Computed values

We ran DFT (r2SCAN) on amorphous Ni0.55Ta0.2Al0.1Si0.15 alloy (remark: a learned potential made the glass; the density missed its lab check) and found that its mean coordination by solid-angle shells is 12.137 and its mean bond length by solid-angle shells is 2.64 Å. We ran DFT (r2SCAN) on amorphous Zr0.7Ta0.06P0.24 alloy (remark: a learned potential made the glass; the density missed its lab check) and found that its mean coordination by solid-angle shells is 11.807 and its mean bond length by solid-angle shells is 3.067 Å. When amorphous Co0.67W0.14Zr0.06B0.13 alloy is calculated with DFT (r2SCAN) (remark: a learned potential made the glass; the density missed its lab check), the mean coordination by solid-angle shells is 12.165 and the mean bond length by solid-angle shells is 2.529 Å.